Crystal, Symmetry, System, Method, Remark, Result
MnCo3, No. 221, -, DFT (LDA), -, average volume per atom 10 Å^3/atom
In2AlN3, P-3m1, -1.6% biaxial strain in the (0001) plane, DFT (r2SCAN), -, calculated band gap 1.8 eV
Ti6Nb3NiPd2, No. 65, -, DFT (r2SCAN), -, cell parameter a 4.479 Å; unit-cell edge length b 13.43 Å; unit-cell parameter c 6.401 Å; density 7.221 g/cm^3; average nearest-neighbor distance 2.721 Å; distance from nickel to the closest atom in its first coordination shell 2.696 Å
ZnC4H4S4, C2, -, DFT (PBEsol), doubtful, hole effective mass mh* harmonically averaged over directions 2.435 mₑ
Cu2InGaTe4, No. 121, "+1.5% biaxial strain in the (001) plane, other dimensions held", DFT (PBEsol), without LO-TO splitting, top zone-centre optical mode 203 cm-1
MoNi2, No. 63, -, DFT (r2SCAN), -, average DOS within approximately ±0.2 eV of the Fermi level 0.794 states/eV per atom
MgPdGa, No. 107, -, DFT (PBEsol), -, incompressibility 92 GPa
TiIrAl5, No. 123, -, OFR2, -, average DOS within approximately ±0.2 eV of the Fermi level 0.417 states/eV per atom
HgSnS2, No. 186, -, PBE0, -, calculated min. direct gap 2.279 eV
K2Li2ThO4, No. 12, -, DFT (PBEsol), without LO-TO splitting, top zone-centre optical mode 562 cm-1
RbLi5Bi2, No. 156, -, DFT (PBEsol), -, lowest ω_opt(Γ) (< 0 if imaginary) 26.97 cm-1
RhZnCu4, F-43m, on the lattice of RhAuCu4, hybrid DFT (HSE06), -, average DOS within approximately ±0.2 eV of the Fermi level 0.372 states/eV per atom